Simulation summary

We ran ωB97M-V/SMD//B3LYP-D4 with 12 explicit outer waters on the ligand-exchange equilibrium [Zn(H2O)6]²⁺ + C6H18N4 ⇌ [Zn(C6H18N4)(H2O)2]²⁺ + 4 H2O in water (ligand, in any protonation state: triethylenetetramine) (remark: this method missed its lab check; the method's mean absolute error on like measurements is 2.5 log units) and found that its log10 of the stability constant at 25 °C is 16.8 and its standard molar Gibbs energy of reaction at 25 °C is -96.2 kJ/mol.

When the Fe_Ga–Li_Ga pair in monoclinic gallium(III) oxide (charge 0, spin 5/2, on the Ga site with 4 O at a mean 1.84 Å and the Ga site with 6 O at a mean 2.00 Å, about C1 symmetry, nucleus: O with 2 Ga at 1.83 to 1.98 Å and 1 Fe at 1.94 Å, 1.94 Å from the atom with the most spin) is calculated with HSE, the atomic p spin population ρ_p (PAW sphere) is 0.092 electrons.

When m-phase HfO2 (P21/c) containing calcium at 3.12% and tungsten at 3.12% of all cations (fully relaxed Hf30CaWO64 supercell, one special quasi-random structure) is calculated with r²SCAN+rVV10 (remark: not checked against measurements), the orientationally averaged ε_∞ is 4.64.

We ran r²SCAN on HSE06 geometries on a Ti_Al center in wurtzite aluminum nitride (charge -1, spin 1, about C3v symmetry, nucleus: Al with 4 N at 1.89 to 1.93 Å, 4.73 Å from the atom with the most spin) (remark: the isotropic part lacks core polarization) and found that its ²⁷Al Fermi contact coupling A_iso is -0.39 MHz and its ²⁷Al dipolar hyperfine coupling b (A_∥ = a_iso + 2b) is 0.09 MHz.

We ran HSE06 at r²SCAN's lattice on P on C's site next to Sc on Si's site in 4H-SiC (P63mc) (4H polytype, charge 0, C3v symmetry) and found that its average distance between the defect P atom and 3 neighboring Si atoms is 2.140 Å.

When the reaction HCOOH* → CHOH* + O* on Ru(10-15) precovered with 0.6 p-cymene per nm² (1.69 nm² cell, cymene: p-cymene) is calculated with harmonic transition-state theory on optB88-vdW//rev-vdW-DF2 (remark: the same calculation in rev-vdW-DF2 missed its lab check on clean surfaces' barriers; the barrier may be far too high, as the path may not begin at the reactant's lowest pose; the search may have missed a lower arrangement of the layer), the 300 °C reverse rate constant per site at unit coverages, log10(k/s⁻¹) is -0.6.

We ran HSE on W on Hf's site in HfZrO4 (Pc) (polar orthorhombic phase, Hf and Zr in alternate (001) planes, charge -2, spin 1, about C1 symmetry, nucleus: Zr with 7 O at 2.04 to 2.27 Å, 3.42 Å from the atom with the most spin) (remark: hardly checked against measurements for such a metal; this charge is never the stable one; the isotropic part is numerically unsure by about 3 MHz; the isotropic part lacks core polarization) and found that its ⁹¹Zr isotropic hyperfine coupling constant is -8.07 MHz.

We ran HSE on an O vacancy near the interface of HfO2 on Ge(001) (2.4 Å into the amorphous HfO2 from interface 1, the upper (001) face of Ge against HfO2, total charge +1, reaction: H in the O vacancy → the vacancy + H on a nearby anion) (remark: one path at one site in one model; more than one step, with one saddle converged; not checked against measurements) and found that its energy barrier from the initial state to the transition state is 2.31 eV.